When Cu₂Ni₃Co (space group P3̄m1, #164) is calculated with r²SCAN, the average partial charge on cobalt by Bader partitioning is 0.23 e, the average partial charge on nickel by Bader partitioning is -0.08 e and the average partial charge on copper by Bader partitioning is 0.00 e.